DFT results

compound	symmetry	system	functional	remark	result
D022 VPd3	I4/mmm	-	PBEsol	-	calculated band gap 0.00 eV
NiCuTe	F-43m	at 10 GPa	PBEsol	without LO-TO splitting	top optical phonon 260 cm-1
Cd3SnSe4	Pm-3m	-	r2SCAN	-	longitudinal speed of sound in a polycrystal 4.017 km/s; transverse speed of sound in a polycrystal 2.168 km/s; elastic Debye temperature 250.2 K
SrPbSe2	P4/mmm	-	LDA	-	mean electron mass 0.12 m_e
Ag3AsSe4	P-43m	under biaxial strain of -2.4% in the (111) plane, other dimensions fixed	HISS	-	energy relative to the unstrained cell 10.39 meV/atom; mean in-plane stress, positive in tension -2.780 GPa
In4N2PAs	I-42m	-	PET-OMAD-S (machine-learned potential)	-	volume 20.6 Å³/atom
Al6PAs5	C222	biaxially strained by +1.5% in the (001) plane	r2SCAN	-	volume 22.8 Å³/atom
ZrVBr6	P-31m	-	optPBE-vdW	-	volume 31.4 Å³/atom